$\mathrm{Ga_{Al}}$ in ordered AlSb$_{0.5}$As$_{0.5}$ (space group P$\bar{4}$m2) (ordered structure, atoms exchanged with the bulk elements) was studied in r2SCAN+rVV10 with HSE06 band edges (remark: not checked against measurements), where its defect formation energy E^f for a mid-gap Fermi level equals 0.22 eV and its preferred defect charge q with the electron chemical potential at mid-gap equals 0.00 e.

Within HSE06, $\mathrm{Mn_{In}}$ in ordered In$_{0.75}$Al$_{0.25}$As (space group P$\bar{4}$3m) (ordered structure, atoms exchanged with the bulk elements) (remark: a hybrid suits this metal reservoir poorly; not checked against measurements) is found to have a defect formation energy E^f for a mid-gap Fermi level of -0.08 eV, a preferred defect charge q with the electron chemical potential at mid-gap of -1 e and a ΔE$_f$(q = -1) with the Fermi energy at the VBM of 0.43 eV.

$\mathrm{Ir_{Cd}}$ in wurtzite CdSe (atoms exchanged with reservoirs of the pure elements) was studied in rev-vdW-DF2 with HSE06 band edges (remark: not checked against measurements), where its defect formation energy E^f for a mid-gap Fermi level equals 3.39 eV and its preferred defect charge q with the electron chemical potential at mid-gap equals 1 e.

$\mathrm{Cr_{i}}$ in galena (PbS) (atoms exchanged with reservoirs of the pure elements) was studied in rev-vdW-DF2 with HSE06 band edges (remark: a lower state may be missing; not checked against measurements), where its defect formation energy E^f for a mid-gap Fermi level equals 1.55 eV and its preferred defect charge q with the electron chemical potential at mid-gap equals 1 e.

Ca on Ge's site in cristobalite-like GeSe2 (space group I-42d) (with the pure elements as reservoirs) was studied in rev-vdW-DF2 with HSE06 band edges (remark: not converged with the cell's size; not checked against measurements), where its defect formation energy E^f for a mid-gap Fermi level equals -1.37 eV and its preferred defect charge q with the electron chemical potential at mid-gap equals 0.00 e.

$\mathrm{Zn_{Bi}}$ in alpha-Bi$_2$Se$_3$ (atoms exchanged with reservoirs of the pure elements) was studied in r2SCAN+rVV10 with HSE06 band edges (remark: not checked against measurements), where its defect formation energy E^f for a mid-gap Fermi level equals 0.07 eV and its preferred defect charge q with the electron chemical potential at mid-gap equals -1 e.

$\mathrm{Au_{i}}$ in ordered Mg$_{0.5}$Zn$_{0.5}$Se (space group P$\bar{4}$m2) (ordered structure, atoms exchanged with the bulk elements) was studied in HSE06 (remark: a lower state may be missing; not checked against measurements), where its defect formation energy E^f for a mid-gap Fermi level equals 1.71 eV, its preferred defect charge q with the electron chemical potential at mid-gap equals 1 e, its ΔE$_f$(q = +1) with the Fermi energy at the VBM equals 0.24 eV and its ΔE$_f$(q = -1) with the Fermi energy at the VBM equals 5.22 eV.

$\mathrm{Pd_{B}}$ in cubic BAs (atoms exchanged with reservoirs of the pure elements) was studied in HSE06 (remark: a hybrid suits this metal reservoir poorly; not checked against measurements), where its defect formation energy E^f for a mid-gap Fermi level equals 2.76 eV, its preferred defect charge q with the electron chemical potential at mid-gap equals 0.00 e, its ΔE$_f$(q = +1) with the Fermi energy at the VBM equals 2.21 eV, its ΔE$_f$(q = 0) with the Fermi energy at the VBM equals 2.76 eV and its ΔE$_f$(q = -1) with the Fermi energy at the VBM equals 3.91 eV.

Within rev-vdW-DF2 with HSE06 band edges, $\mathrm{Ag_{i}}$ in Aurivillius-phase SrBi$_2$Ta$_2$O$_9$ (space group Cmc2$_1$) (atoms exchanged with reservoirs of the pure elements) (remark: a lower state may be missing; not checked against measurements) is found to have a defect formation energy E^f for a mid-gap Fermi level of 1.89 eV and a preferred defect charge q with the electron chemical potential at mid-gap of 1 e.

Within r2SCAN with HSE06 band edges, $\mathrm{Er_{Nb}}$ in trigonal LiNbO$_3$ (atoms exchanged with reservoirs of the pure elements) (remark: the guest's 4f shell is frozen; not checked against measurements) is found to have a defect formation energy E^f for a mid-gap Fermi level of 1.20 eV and a preferred defect charge q with the electron chemical potential at mid-gap of -2 e.

Within HSE06, $\mathrm{Ni_{Zn}}$ in ordered Mg$_{0.25}$Zn$_{0.75}$Se (space group P$\bar{4}$3m) (ordered structure, atoms exchanged with the bulk elements) (remark: a hybrid suits this metal reservoir poorly; not checked against measurements) is found to have a defect formation energy E^f for a mid-gap Fermi level of 0.85 eV, a preferred defect charge q with the electron chemical potential at mid-gap of 0.00 e, a ΔE$_f$(q = 0) with the Fermi energy at the VBM of 0.85 eV and a ΔE$_f$(q = -1) with the Fermi energy at the VBM of 2.86 eV.

Within r2SCAN with HSE06 band edges, Ca on Ti's site in cubic SrTiO3 (space group Pm-3m) (with the pure elements as reservoirs) (remark: not checked against measurements) is found to have a defect formation energy E^f for a mid-gap Fermi level of 4.89 eV and a preferred defect charge q with the electron chemical potential at mid-gap of -2 e.

$\mathrm{Nb_{Sc}}$ in ordered Sc$_{0.125}$Al$_{0.875}$N (space group Cm) (ordered structure, atoms exchanged with the bulk elements) was studied in rev-vdW-DF2 with HSE06 band edges (remark: not checked against measurements), where its defect formation energy E^f for a mid-gap Fermi level equals 2.40 eV and its preferred defect charge q with the electron chemical potential at mid-gap equals 2 e.

Ti on Al's site in GaAlSb2 (space group P-4m2) (an ordered alloy, with the pure elements as reservoirs) was studied in r2SCAN+rVV10 with HSE06 band edges (remark: not checked against measurements), where its defect formation energy E^f for a mid-gap Fermi level equals 0.98 eV and its preferred defect charge q with the electron chemical potential at mid-gap equals 0.00 e.

$\mathrm{Ir_{Al}}$ in Al$_7$BN$_8$ (space group Cm) (at the 4b lattice site of an ordered alloy, with 4 nitrogen neighbours averaging 1.90 Å from the site, atoms exchanged with the pure elemental phases) was studied in rev-vdW-DF2 with HSE06 band edges (remark: not checked against measurements), where its defect formation energy E^f for a mid-gap Fermi level equals 6.96 eV and its preferred defect charge q with the electron chemical potential at mid-gap equals 0.00 e.

Interstitial Pd in InAl3P4 (space group P-43m) (an ordered alloy, with the pure elements as reservoirs) was studied in r2SCAN with HSE06 band edges (remark: a lower state may be missing; not checked against measurements), where its defect formation energy E^f for a mid-gap Fermi level equals 0.71 eV and its preferred defect charge q with the electron chemical potential at mid-gap equals 0.00 e.